Calculated properties

orthorhombic Ru1 Si1 Ti1 (space group Pnma), Nb on the Ti site (Nb_Ti), 1 in 8 by MS1 (remark: doubtful: it includes the strain energy of another functional's geometry) → ΔE_sub 0.59 eV
hexagonal Bi1 Ti6 Zn1 (space group P-6m2), Pb on the Bi site (Pb_Bi), 1 in 6 by HSE06 → ΔE_sub 0.16 eV
TiAl3-type Pd3In, Li on the In site (Li_In), 1 in 8 by WC (remark: doubtful: it includes the strain energy of another functional's geometry) → ΔE_sub 1.20 eV
cubic Ge1 Sb1 V6 (space group Pm-3), Si on the Ge site (Si_Ge), 1 in 4 by r2SCAN-L (remark: doubtful: it includes the strain energy of another functional's geometry) → ΔE_sub -0.42 eV
orthorhombic Ge2 Si1 Ti5 (space group Fmmm), In on the Si site (In_Si), 1 in 4 by MACE-MPA-0 (machine-learned potential) → ΔE_sub 1.64 eV
langasite-type Ca3Al3Si2TaO14, Cd on the Al site (Cd_Al), 1 in 9 by r²SCAN (remark: doubtful: the cell isn't fully relaxed) → ΔE_sub 7.82 eV
orthorhombic Al2 Ca2 O5 (space group Ima2), Sb on the Ca site (Sb_Ca), 1 in 8 by WC (remark: doubtful: it includes the strain energy of another functional's geometry) → ΔE_sub 6.70 eV
MoPt2Si3 (space group Pmc21), Pd substituting for Pt (10-fold site), 1 in 8 by r²SCAN → ΔE_sub 0.31 eV
Cu2ZnSnSe4 (space group I-42m), Sc substituting for Cu, 1 in 10 by PBEsol → ΔE_sub -1.88 eV
rhombohedral Al4 Cu2 Ti1 (space group R3m), Zr on the Ti site (Zr_Ti), 1 in 4 by PET-OMAD-S (machine-learned potential) → ΔE_sub 0.24 eV
monoclinic Al1 Ga3 In4 Sb8 (space group Cm), Cd on the Ga site (Cd_Ga) (site 2 of 3), 1 in 6 by MACE-MPA-0 (machine-learned potential) → ΔE_sub 0.18 eV
tetragonal Al3 Ru2 (space group I4/mmm), Na on the Ru site (Na_Ru), 1 in 10 by r²SCAN → ΔE_sub 3.62 eV
hexagonal B1 Pt2 (space group P63/mmc), Ta on the Pt site (Ta_Pt), 1 in 16 by PET-OMat-S (machine-learned potential) → ΔE_sub -0.40 eV
monoclinic Ba2 Bi2 Sn1 (space group Cc), Sr on the Ba site (Sr_Ba) (7-fold site), 1 in 12 by PBEsol → ΔE_sub 0.23 eV
Hf2InN (space group R-3m), As substituting for N, 1 in 7 by MACE-MPA-0 (machine-learned potential) → ΔE_sub 3.37 eV
YScCu2Ga2 (space group P-3m1), Zr substituting for Sc, 1 in 6 by PBEsol → ΔE_sub 0.22 eV